formula & space group & case & observed & method & remark & result \\
\hline
Ag1 Ni1 & - & (110) film, approximately 8 Å thick & - & PBE & - & workfunction 4.68 eV \\
InP & - & (110) film, about 8 Å thick, with Sb for the outermost P & - & PBE0@PBE & - & calculated lowest direct bandgap 1.926 eV \\
fluorite-type CoSi$_2$ & Fm$\bar{3}$m & - & - & PBE & - & electronic DOS in a window of about ±0.2 eV centered on the Fermi energy 0.354 states/eV per atom; mean Fermi speed 7.290 10⁵ m/s \\
(10$\bar{1}$0)-oriented hexagonal NiS surface & - & 5.9 Å slab & - & PBEsol & - & surface energy σ 0.53 J/m^2 \\
ordered Mg$_{0.5}$Zn$_{0.5}$Se & P3m1 & - & - & MACE-MPA-0+D3(BJ) (machine-learned potential) & - & mean atomic volume 24.5 Å³/atom \\
Na3 Te3 Tl1 & Pm$\bar{3}$m & - & - & MACE-MPA-0 (machine-learned potential) & - & mean atomic volume 36.5 Å³/atom \\
KAgBr2 & P-3m1 & (10-10) surface, 11.0 Å film & - & PW91 & - & E$_{vac}$ − E$_{CBM}$ 3.16 eV \\
Co1 Ni1 Si4 & P4/nmm & - & - & PBE & doubtful: it includes the strain energy of another functional's geometry & ΔH$_f$ -0.43 eV atom⁻¹ \\
Cd1 Se1 Sn1 Te1 & R3m & neutral Sn-on-Se antisite defect, 28-atom supercell & - & PBE & - & mean outward displacement of first-shell atoms from the defect site 0.048 Å; maximum host-atom displacement Δr$_{max}$ 0.158 Å \\
Cd2 Hg1 S1 Se2 & Imm2 & - & - & r2SCAN & - & directionally averaged hole effective mass (harmonic mean) 0.167 m0 \\
(010)-oriented Al6 As1 P2 Sb3 surface & Cm & 18.6 Å slab & - & r2SCAN & - & VBM depth below vacuum 4.95 eV \\
Br2 O2 W1 & Pmma & - & Br2 O2 W1 (phase not stated): formation enthalpy = -170.3 kcal/mol (298 K) & PBE & doubtful: it includes the strain energy of another functional's geometry & ΔH$_f$ -1.57 eV atom⁻¹ \\